Simulation summary

| Crystal | System | Functional | Remark | min. Cl-Ga bond length (to surface) [Å] | Longest adsorbate–surface Cl–Ga bond [Å] | Vertical offset Δz from the highest non-H atom of the pre-adsorption surface [Å] |
|---|---|---|---|---|---|---|
| adsorbate-free β-Ga$_{2}$O$_{3}$(010) | Cl atom (bonded to 2 Ga of the surface) of reacted SiHCl3 (split into Cl2HSi (on Ga and O) and Cl (on Ga)), surface concentration Γ = 0.73 nm⁻² | r2SCAN+rVV10 | the surface is metastable, as it has a lower form; other products may be lower | 2.27 | 2.41 | 1.6 |